crystal; case; theory; remark; result
In-Zn-O in the amorphous phase (In:Zn at. ratio 1:5); "O atom (neighbours Zn at 1.93 Å (which has 5 O), Zn at 1.94 Å (3 O), Zn at 2.03 Å (5 O), In at 2.17 Å (6 O); 3.0 Å from the defect) at an O vacancy holding one H (charge -1; as H on metal; the missing O was bonded to 4 Zn; nearest metals Zn at 1.8 Å, Zn at 1.9 Å, Zn at 2.4 Å, Zn at 2.6 Å and Zn at 3.2 Å)"; HSE06 ΔSCF on r²SCAN geometries; "not checked against measurements; a learned potential made the glass; it may ionize in a larger cell; metals trap two of the electrons, and in HSE06 such forms are almost never as stable as charge +1; without the cell's charged background, about 0.2 eV higher per unit of positive charge"; O 1s core-level binding energy shift relative to the O average in the defect-free film -0.56 eV
amorphous indium gallium zinc oxide with an atomic ratio of In:Ga:Zn = 2:3:1; "O atom (of a hydroxyl; neighbours Ga at 2.01 Å (which has 5 O), Ga at 2.10 Å (5 O), Ga at 2.17 Å (5 O); H at 0.969 Å; 0.97 Å from the defect) at an O vacancy holding two H (charge +2; as one H on metal and a hydroxyl; the missing O was bonded to 1 In and 2 Ga; nearest metals Ga at 2.0 Å, In at 2.0 Å, Ga at 2.5 Å, Zn at 3.5 Å and Ga at 3.5 Å)"; HSE06 ΔSCF on r²SCAN geometries; "a learned potential made the glass; without the cell's charged background, about 0.2 eV higher per unit of positive charge"; O 1s core-level binding energy shift relative to the O average in the defect-free film 1.33 eV
InGaZnO₄ with an amorphous structure; "O atom (neighbours Ga at 1.82 Å (which has 4 O), Zn at 1.90 Å (4 O), Zn at 2.05 Å (4 O); 2.6 Å from the defect) at interstitial H (charge -1; as H on metal; nearest metals In at 1.8 Å, In at 1.9 Å, Ga at 3.1 Å, Ga at 3.2 Å and Zn at 3.4 Å)"; LAK ΔSCF on r²SCAN geometries; "not checked against measurements; a learned potential made the glass; usually not the lowest form at this charge; includes a lasting rearrangement of the glass; without the cell's charged background, about 0.2 eV higher per unit of positive charge"; O 1s core-level binding energy shift relative to the O average in the defect-free film -0.13 eV
Al₂O₃ (amorphous, bare surface); O atom (bonded to O and Al of the surface) of adsorbed atomic O, coverage 0.90 per nm²; r²SCAN ΔSCF on r²SCAN+rVV10 geometries; "not checked against measurements; one small patch, and a learned potential made the glass; less sure, as electrons probably drifted into a level that the hole pulls down"; "oxygen 1s core-electron binding energy shift (ΔCEBE) from O bonded to 2 H in gaseous H₂O -2.59 eV; electronic relaxation part of the oxygen 1s XPS shift, referenced to O attached to 2 H in H₂O vapour -3.04 eV"
Si4O5N2 on Si(001); "O atom (bonded to 2 Si at 1.63 to 1.65 Å with an angle of 120°; 5.2 Å from the defect's centre; 1.9 Å into the Si from the interface) at interstitial H (charge 0; spin moment 1 μB; 0.4 Å into the Si from the interface) in a stack"; HSE06 ΔSCF; "atoms' shifts narrowly missed their lab check; one small model of the interface; the mean of any spin-split line; includes this model's interface dipole"; core-level shift (CLS) of O 1s from its mean binding energy inside the pristine (defect-free) amorphous Si₄O₅N₂ -1.39 eV
Ga-Zn-O in the amorphous phase (Ga:Zn at. ratio 1:2); "O atom (neighbours Ga at 1.95 Å (which has 4 O), Zn at 1.99 Å (4 O), Zn at 2.14 Å (4 O), Zn at 2.15 Å (3 O); 2.77 Å from the defect) at an O vacancy holding one H (charge -1; as H on metal; the missing O was bonded to 2 Ga and 2 Zn; nearest metals Ga at 1.8 Å, Zn at 2.6 Å, Zn at 2.8 Å, Zn at 3.3 Å and Zn at 3.4 Å)"; HSE06 ΔSCF on r²SCAN geometries; "not checked against measurements; a learned potential made the glass; metals trap two of the electrons, and in HSE06 such forms are almost never as stable as charge +1; includes a lasting rearrangement of the glass; without the cell's charged background, about 0.2 eV higher per unit of positive charge"; O 1s core-level binding energy shift relative to the O average in the defect-free film -0.19 eV
a-ZrO₂/a-Al₂O₃ stack; "O atom (bonded to 2 Al at 1.84 to 1.92 Å and 1 Zr at 2.10 Å; 2.2 Å from the defect's centre; 0.4 Å into the amorphous Al2O3 from the interface) at an O vacancy (charge +2; 0.6 Å into the amorphous ZrO2 from the interface) in a stack"; r²SCAN ΔSCF on HSE06 geometries; "atoms' shifts narrowly missed their lab check; one small model of the interface; includes a wider rearrangement of the stack"; O 1s BE shift vs. the same atom without the defect 1.21 eV
amorphous indium gallium zinc oxide with an atomic ratio of In:Ga:Zn = 4:1:1; O atom (neighbours In at 2.06 Å (which has 5 O), In at 2.09 Å (5 O), In at 2.11 Å (5 O)), defect-free, quenched sample 1; r²SCAN ΔSCF; "not checked against measurements; a learned potential made the glass"; O 1s core-level binding energy shift relative to the O average in the defect-free film -0.48 eV
stack of ZrO₂ (monoclinic, (010) orientation) between TiN(001) electrodes with its oxygen content raised by 5.5 atoms/nm²; "O atom (bonded to 1 Ti at 1.78 Å and 1 Zr at 2.04 Å with an angle of 149°; 2.0 Å from the defect's centre; 2.0 Å into the monoclinic ZrO2(010) from the electrode's outer plane) at a Ti vacancy (in the electrode's outer plane) in a stack"; LAK ΔSCF on r²SCAN geometries; "atoms' shifts narrowly missed their lab check; one small model of the interface; includes a wider rearrangement of the stack; atoms move off their sites"; O 1s BE shift vs. the same atom without the defect 0.42 eV
amorphous Ga-Zn oxide (Ga:Zn = 5:1); "O atom (neighbours Ga at 1.78 Å (which has 4 O), Ga at 1.79 Å (5 O); 2.93 Å from the defect) at an O vacancy (charge 0; the missing O was bonded to 3 Ga; nearest metals Ga at 1.4 Å, Ga at 1.5 Å, Ga at 2.1 Å, Ga at 3.2 Å and Ga at 3.3 Å)"; HSE06 ΔSCF on r²SCAN geometries; "not checked against measurements; a learned potential made the glass"; O 1s core-level binding energy shift relative to the O average in the defect-free film -1.37 eV
amorphous indium gallium zinc oxide with an atomic ratio of In:Ga:Zn = 4:2:3; "O atom (neighbours Ga at 1.81 Å (which has 4 O), Zn at 1.92 Å (4 O), In at 2.23 Å (5 O); 3.45 Å from the defect) at an O vacancy (charge 0; the missing O was bonded to 2 In and 2 Zn; nearest metals In at 1.7 Å, In at 2.2 Å, Zn at 2.2 Å, Zn at 2.6 Å and In at 3.4 Å)"; LAK ΔSCF on r²SCAN geometries; "not checked against measurements; a learned potential made the glass"; O 1s core-level binding energy shift relative to the O average in the defect-free film -0.27 eV
In-Ga-O in the amorphous phase (In:Ga at. ratio 2:1); "O atom (neighbours In at 2.08 Å (which has 5 O), In at 2.10 Å (6 O), In at 2.24 Å (6 O); 2.49 Å from the defect) at an O vacancy (charge 0; the missing O was bonded to 4 In; nearest metals In at 1.9 Å, In at 2.1 Å, In at 2.2 Å, In at 2.6 Å and In at 3.6 Å)"; HSE06 ΔSCF on r²SCAN geometries; "not checked against measurements; a learned potential made the glass; it may ionize in a larger cell"; O 1s core-level binding energy shift relative to the O average in the defect-free film -0.28 eV
HfO₂/N-incorporated SiO₂ on (001) silicon; "O atom (bonded to 2 Si at 1.62 Å with an angle of 127°; 2.7 Å into the amorphous SiO2 from the SiO2/HfO2 interface nearest the channel's lower face) in a stack"; r²SCAN ΔSCF on HSE06 geometries; "atoms' shifts narrowly missed their lab check; one small model of the interface"; O 1s CLS (ref. mean BE inside a-SiO₂ on the upper channel surface) 0.62 eV
α-cristobalite SiO2(101) with 4.9 single silanols per nm²; "O atom (bonded to C and Ti; one of 4 alike) of intact adsorbed Ti(OEt)4, coverage 0.61 per nm²"; PBEsol ΔSCF on r²SCAN+rVV10 geometries; not checked against measurements; core-level O 1s binding-energy shift (relative to O bonded to C and Ti in gaseous Ti(OEt)4) 0.28 eV
beta-Ga₂O₃; Sc atom occupying a Ga lattice site, charge 0, on the Ga site with 6 O at 1.94 to 2.07 Å, atom: O with 3 Ga at 1.86 to 2.07 Å and 1 Sc at 2.13 Å, 2.1 Å from the defect; HSE06 ΔSCF on r²SCAN geometries; such values missed their lab check; "ΔEB(O 1s) relative to the same site in the perfect lattice -0.16 eV; O 1s BE shift referenced to the mean over O sites in the pristine host -0.06 eV"
amorphous HfO2 with 6.7 OH per nm²; "O atom (bonded to H and O; accepting an H bond from O, donating an H bond to O) of intact adsorbed H2O2, coverage 0.84 per nm²"; r²SCAN ΔSCF on r²SCAN+rVV10 geometries; "not checked against measurements; one small patch, and a learned potential made the glass; less sure, as electrons probably drifted into a level that the hole pulls down"; "O 1s XPS chemical shift vs. O bonded to both H and O in the free H₂O₂ molecule -2.96 eV; final-state (screening) part of the O 1s shift (relative to O bonded to H and O in gaseous H2O2) -2.46 eV"